Computed values

Compound  System  Method  q_Bader of the reacting Ru atom at the TS [e]  q_Bader of the reacting H atom at the TS [e]
(0001) face of ruthenium with 0.25 monolayer of atomic oxygen in a (2×2) superstructure on threefold hcp sites  reaction MeOH → OMe* + H* (dissociative adsorption), 1.01 nm² cell  r2SCAN+rVV10  0.26  0.64